In experiments on bulk GaP0.5As0.5 (alloy, F-43m), the band gap is 2.05 eV. GGA-PBEsol predicts that the (11-20) surface of CuPt-ordered Ga2PAs (5.9 Å film) has a calculated band gap of 0.20 eV.

PBE+D3(BJ) gives NbCl4 [C2/m] a mean electron mass of 2.19 electron masses.

When TiC (Fm-3m) is measured, the mean surface energy is 1.19 J/m² (polycrystal). vdW-DF-C09 gives the (001) surface of rock-salt TiC [Fm-3m] (8.6 Å film) (remark: doubtful: it includes the strain energy of another functional's geometry) a surface energy of 2.27 J/m².

GGA-PBEsol predicts that a Cu_Li center (site 2 of 6) in Li3Mg2 [P3m1] (1 in 24) has a substitution energy of 0.53 eV.

GGA-PBE predicts that TaNb2B2 [P4/mbm] has an energy of formation of -0.67 eV per atom.

Measurements on RuO2 (tetragonal, P42/mnm) find a formation enthalpy of -305 kJ/mol (298 K). PW91 gives RuO2 [I4_1/amd] (remark: doubtful: it includes the strain energy of another functional's geometry) an energy of formation of -0.94 eV per atom.

GGA-PBE predicts that CuZnO2 [Pmma] has a density of states within about 0.4 eV of the Fermi level of 0.331 states/eV per atom.

HSE06@PBE predicts that the (11-20) surface of KLuF4 [R-3m] (7.7 Å film) has a calculated band gap of 8.84 eV.